Calculated properties

compound	symmetry	case	method	remark	result
InIrZrMg	F-43m	carbon incorporated on the indium sublattice, at the chemical potential limit most favorable to the defect	r2SCAN with HSE06 band edges	-	formation energy at the VBM for charge state +1 4.12 eV; formation energy at the VBM for charge state 0 3.81 eV; formation energy at the VBM for charge state -1 3.85 eV
AlInP₂	I-42d	indium-site vacancy, at the chemical potential limit most favorable to the defect	r2SCAN with HSE06 band edges	further charges may be stable	formation energy at the VBM for charge state -3 7.53 eV
Ga₇BN₈	Cm	antisite gallium on the nitrogen sublattice, 4b site (0.08, 0.28, 0.53), under growth conditions most favorable to the defect	r2SCAN with HSE06 band edges	further charges may be stable	formation energy at the VBM for charge state -2 10.90 eV
WMg₃N₄	Pmn2₁	nitrogen-site vacancy, 2a site, fractional coordinates 0, 0.14, 0.6, growth limit where the defect forms most readily	r2SCAN with HSE06 band edges	further charges may be stable	formation energy at the VBM for charge state +3 -0.74 eV; formation energy at the VBM for charge state +2 -1.20 eV; formation energy at the VBM for charge state +1 -0.54 eV; formation energy at the VBM for charge state 0 2.69 eV; formation energy at the VBM for charge state -1 6.54 eV; formation energy at the VBM for charge state -2 11.17 eV
AgCdInSe3	Cm	Co on In's site, in the growth that favours it most	r2SCAN+rVV10 with HSE06 band edges	-	formation energy at the VBM for charge state 0 0.95 eV; formation energy at the VBM for charge state -1 1.13 eV
rock-salt YN	Fm-3m	Si on N's site, in the growth that favours it most	r2SCAN with HSE06 band edges	further charges may be stable	formation energy at the VBM for charge state 0 4.42 eV; formation energy at the VBM for charge state -1 5.51 eV
Hg2P2Se6	C2/c	Cl on Se's site, site 8f at 0.21 0.11 0.16, in the growth that favours it most	r2SCAN+rVV10 with HSE06 band edges	-	formation energy at the VBM for charge state +1 -0.36 eV; formation energy at the VBM for charge state -1 1.92 eV
As₂Se₃	C2/m	aluminum incorporated on the arsenic sublattice, 4i, frac. coords. 0.3 0 0.86, growth conditions minimizing the defect's E_form	r2SCAN+rVV10 with HSE06 band edges	further charges may be stable	formation energy at the VBM for charge state 0 -0.03 eV
chalcopyrite BeGeP₂	-	phosphorus interstitial, at the chemical potential limit most favorable to the defect	r2SCAN with HSE06 band edges	-	formation energy at the VBM for charge state +3 3.92 eV; formation energy at the VBM for charge state +2 3.56 eV; formation energy at the VBM for charge state +1 3.00 eV; formation energy at the VBM for charge state 0 3.92 eV; formation energy at the VBM for charge state -1 4.94 eV
La3InO6	Cmc21	O vacancy, site 8b at 0.16 0.01 0.27, in the growth that favours it most	r2SCAN with HSE06 band edges	further charges may be stable	formation energy at the VBM for charge state +2 -4.27 eV; formation energy at the VBM for charge state +1 -0.82 eV; formation energy at the VBM for charge state 0 2.72 eV
La3BeAlS7	P63	Pr on La's site, in the growth that favours it most	r2SCAN with HSE06 band edges	-	formation energy at the VBM for charge state +2 0.27 eV; formation energy at the VBM for charge state +1 0.05 eV; formation energy at the VBM for charge state 0 0.06 eV
monoclinic ZnSiO₃ pyroxene	-	chlorine incorporated on the oxygen sublattice, 8f (0.12, 0.26, 0.13), growth conditions giving the lowest defect formation energy	r2SCAN with HSE06 band edges	-	formation energy at the VBM for charge state +1 -1.39 eV; formation energy at the VBM for charge state 0 3.41 eV; formation energy at the VBM for charge state -1 8.43 eV
SrZn₂As₂O₈	P2₁/c	antisite arsenic on the zinc sublattice, Wyckoff position 4e (0.43, 0.07, 0.72), at the chemical potential limit most favorable to the defect	r2SCAN with HSE06 band edges	further charges may be stable	formation energy at the VBM for charge state +1 -1.39 eV
Ca5MgTe6	C2/m	Li on Ca's site, site 2a at 0 0 0, in the growth that favours it most	r2SCAN+rVV10 with HSE06 band edges	further charges may be stable	formation energy at the VBM for charge state +1 1.55 eV; formation energy at the VBM for charge state 0 0.89 eV; formation energy at the VBM for charge state -1 1.05 eV
Na₂Te₂O₅	C2/c	carbon incorporated on the oxygen sublattice, 8f (0.15, 0.5, 0.25), growth conditions giving the lowest defect formation energy	r2SCAN with HSE06 band edges	further charges may be stable	formation energy at the VBM for charge state +4 -0.47 eV; formation energy at the VBM for charge state +3 -0.40 eV; formation energy at the VBM for charge state +2 -0.01 eV; formation energy at the VBM for charge state +1 2.71 eV; formation energy at the VBM for charge state 0 5.25 eV; formation energy at the VBM for charge state -1 8.17 eV
Y3InO6	R-3	interstitial In, in the growth that favours it most	r2SCAN with HSE06 band edges	-	formation energy at the VBM for charge state -3 17.72 eV